DFT results

Calculations on Ti at the Ta position (Ti(Ta)) in HfTa2Nb2C5 (hafnium tantalum niobium carbide) (R-3m) (1 of 8 replaced) with r²SCAN+D3(BJ) yield an energy of substitution of -0.91 eV. With HSE06, we obtain for Rh at the Pt position (Rh(Pt)) in Sr2PtH4 (strontium platinum hydride) (I4/mmm) (1 of 5 replaced) (remark: doubtful: it includes the strain energy of another functional's geometry) an energy of substitution of 1.59 eV. Calculations on Al at the Ge position (Al(Ge)) in SrRu2Ge2 (strontium ruthenium germanide) (I4/mmm) (1 of 10 replaced) with LDA (remark: doubtful: it includes the strain energy of another functional's geometry) yield an energy of substitution of 0.68 eV. Calculations on Hg at the Cd position (Hg(Cd)) (next to 4 Se) in Cd3Zn2Se2Te3 (Cm) (1 of 9 replaced) with r²SCAN+D4 (remark: doubtful: it includes the strain energy of another functional's geometry) yield an energy of substitution of 1.02 eV. Calculations on Ge substituting for As (site 3 of 3) in Al6P2As3Sb (P3m1) (1 in 9) with r2SCAN yield an energy of substitution of 1.87 eV. Calculations on Ta at the Ca position (Ta(Ca)) in Ca2Pd2Si (calcium palladium silicide) (Fdd2) (1 of 12 replaced) with HSE06 yield an energy of substitution of 3.51 eV. Calculations on Sb at the Se position (Sb(Se)) (site 5 of 6) in Rb2ZnP2Se6 (P-1) (1 of 24 replaced) with PET-OMat-S (machine-learned potential) yield an energy of substitution of 1.53 eV. With HSE06, we obtain for Sn at the Ti position (Sn(Ti)) (site 1 of 2) in Ti3C2O (C2/m) (1 of 18 replaced) an energy of substitution of 6.42 eV. Calculations on Hf substituting for In in CuAu-ordered CuInS2 (P-4m2) (1 in 8) with r²SCAN+SOC yield an energy of substitution of -0.95 eV. With SevenNet-l3i5 (machine-learned potential), we obtain for Au at the Zn position (Au(Zn)) in La-Co-Zn-Bi compound La2CoZnBi (P4/mmm) (1 of 6 replaced) an energy of substitution of -0.30 eV. Calculations on Ru at the Rh position (Ru(Rh)) in MnRhP (manganese rhodium phosphide) (P31m) (1 of 9 replaced) with mBEEF (remark: doubtful: it includes the strain energy of another functional's geometry) yield an energy of substitution of 0.26 eV. With PET-MAD-S 1.6 (machine-learned potential), we obtain for S at the Te position (S(Te)) in Cu3NbSe3Te (R3m) (1 of 4 replaced) an energy of substitution of -0.69 eV. Calculations on Cl at the F position (Cl(F)) in elpasolite-type K2LiFeF6 (1 of 24 replaced) with r²SCAN+rVV10 yield an energy of substitution of 2.78 eV. With PET-OMat-S (machine-learned potential), we obtain for Au at the Al position (Au(Al)) in rhombohedral BiAlO3 (1 of 8 replaced) an energy of substitution of 9.71 eV. With LDA, we obtain for Cd substituting for In (site 2 of 4) in AuInSn (Cm) (1 in 12) (remark: doubtful: it includes the strain energy of another functional's geometry) an energy of substitution of 0.06 eV. Calculations on W at the Hf position (W(Hf)) in Ti3Hf2C2N3 (R-3m) (1 of 8 replaced) with HSE06 yield an energy of substitution of 2.83 eV. Calculations on vanadium at the Ti position (site 2 of 3) in Ti-In compound Ti5In6 (C2/m) (1 of 15 replaced) with PET-OMat-S (machine-learned potential) yield an energy of substitution of 0.64 eV. With PET-OMat-S (machine-learned potential), we obtain for Ni at the Al position (Ni(Al)) (11-fold site) in Cu-Al compound Cu2Al3 (P-3m1) (1 of 18 replaced) an energy of substitution of -0.70 eV. With WC, we obtain for As at the Ge position (As(Ge)) in calcium metagermanate perovskite (Pnma) (1 of 8 replaced) (remark: doubtful: it includes the strain energy of another functional's geometry) an energy of substitution of 2.44 eV. Calculations on Sn at the Al position (Sn(Al)) (site 2 of 2) in Ga2Al2BAs5 (R3m) (1 of 8 replaced) with r2SCAN (remark: doubtful) yield an energy of substitution of 2.10 eV. Calculations on Zr at the Ti position (Zr(Ti)) in Ti-Pt-Pd compound TiPtPd (Pnma) (1 of 8 replaced) with OFR2 (remark: doubtful: it includes the strain energy of another functional's geometry) yield an energy of substitution of -0.18 eV. Calculations on Ru at the Ge position (Ru(Ge)) (next to 3 Co and 6 Ti) in TiCoGe (titanium cobalt germanide) (P31m) (1 of 9 replaced) with HSE06 (remark: doubtful: it includes the strain energy of another functional's geometry) yield an energy of substitution of 1.40 eV. Calculations on P substituting for S (site 1 of 3) in Ti4PdS8 (C2/m) (1 in 16) with HSE06 (remark: doubtful: it includes the strain energy of another functional's geometry) yield an energy of substitution of 1.41 eV. With PBEsol, we obtain for Mo substituting for Mn in V2CrMn (P4/mmm) (1 in 8) an energy of substitution of 0.78 eV.